Simulation summary

When the band of the O-H stretch of weakly hydrogen-bonded OH bonded to Si (one mode per cell) at the reacting site before the step O-SiMe3* + ZrCp(NMe2)3 → O-Zr(C5H5)(NMe2)2* + SiMe3(NMe2) (earlier: SiMe3(NMe2) binds at O-H and loses NMe2 as HNMe2) on hydroxylated (101) face of α-cristobalite SiO2 with 4.9 OH nm⁻² present as single silanols (simulation cell of 1.6 nm²) is calculated with rev-vdW-DF2 (remark: not checked against measurements), the out-of-plane IR intensity per cell is 16 km/mol.